Cu2ZnSiS4 in Pmn21, Ti replacing Si, 1 in 4
functional: DFT (PBEsol)
substitution energy E_sub: -1.36 eV

Ga8TeSe5S2 in Pm, Pb replacing Ga (site 1 of 8), 1 in 32
functional: rVV10
substitution energy E_sub: 1.45 eV

Hg4S3Se in P3m1, Cl substituting for Se (site 2 of 2), 1 in 6
functional: DFT (PBEsol)
remark: doubtful
substitution energy E_sub: -0.35 eV

LiZn2AlO4 in I-42m, Si substituting for Al, 1 in 5
functional: DFT (PBEsol)
remark: doubtful
substitution energy E_sub: 1.07 eV

Y3CuSiS7 in P63, As replacing S (site 2 of 3), 1 in 14
functional: r2SCAN meta-GGA
substitution energy E_sub: 2.89 eV

CaCo2BP in I4mm, Mn substituting for Co, 1 in 10
functional: r2SCAN meta-GGA
substitution energy E_sub: 0.56 eV

RhPd3Te6 in R3, Ni replacing Pd (site 2 of 3), 1 in 12
functional: r2SCAN meta-GGA
remark: doubtful: it includes the strain energy of another functional's geometry
substitution energy E_sub: 0.43 eV

HfPd4Al3 in R-3m, Zr replacing Hf, 1 in 4
functional: PET-OMAD-S (machine-learned potential)
substitution energy E_sub: 0.01 eV

In5AlAs3Sb3 in Pm, Pb replacing In (site 4 of 5), 1 in 10
functional: HSE06 hybrid DFT
remark: doubtful
substitution energy E_sub: 1.29 eV

Ga5N2As2Sb in R3m, Si substituting for As (site 1 of 2), 1 in 8
functional: HSE06 hybrid DFT
remark: doubtful: it includes the strain energy of another functional's geometry
substitution energy E_sub: 1.37 eV

RbAg2PS2Se2 in C2, Zn replacing Ag, 1 in 8
functional: r2SCAN meta-GGA
substitution energy E_sub: 0.49 eV

IrGe2 in Fm-3m, Sb replacing Ge, 1 in 16
functional: HSE06 hybrid DFT
substitution energy E_sub: 0.06 eV

Mg2TiO4 in P4122, Zr replacing Ti, 1 in 4
functional: AM05
remark: doubtful: it includes the strain energy of another functional's geometry
substitution energy E_sub: -0.39 eV

ordered Hf0.375Zr0.625N in R-3m, F replacing N (next to 3 Hf and 3 Zr), 1 in 16
functional: DFT (PBEsol)
substitution energy E_sub: 0.84 eV

orthorhombic MgSiN2 in Pna21, Cl replacing N (site 2 of 2), 1 in 16
functional: DFT (PBEsol)
substitution energy E_sub: 5.14 eV

LiCuAl2Se4 in I-4, Zn replacing Li, 1 in 8
functional: DFT (PBEsol)
remark: doubtful
substitution energy E_sub: 2.57 eV

stannite-type Cu2HgSnTe4, Zn replacing Hg, 1 in 4
functional: HSE06 hybrid DFT
remark: doubtful: it includes the strain energy of another functional's geometry
substitution energy E_sub: -0.57 eV

Ti3InN in C2/m, Si replacing In, 1 in 6
functional: r2SCAN meta-GGA
substitution energy E_sub: -0.68 eV

SrMgAl4 in P-3m1, Ag replacing Mg, 1 in 9
functional: HSE06 hybrid DFT
substitution energy E_sub: 0.41 eV

TiO in P-62m, Pt replacing Ti (6-fold site), 1 in 18
functional: MS1
remark: doubtful: it includes the strain energy of another functional's geometry
substitution energy E_sub: 6.69 eV

spinel ZnGa2O4 in Fd-3m, Se replacing Ga, 1 in 8
functional: DFT (PBEsol)
substitution energy E_sub: 5.94 eV

CaRuBN in P4/nmm, P replacing N, 1 in 8
functional: DFT (PBEsol)
substitution energy E_sub: -0.50 eV

Sr2SnO4 in P42/ncm, Re substituting for Sn, 1 in 4
functional: r2SCAN meta-GGA
substitution energy E_sub: 1.17 eV

Ti4SnC2Se in P-6m2, Hf substituting for Ti (site 1 of 2), 1 in 16
functional: r2SCAN+D3(BJ)-ATM+SOC
remark: doubtful: it includes the strain energy of another functional's geometry
substitution energy E_sub: 0.15 eV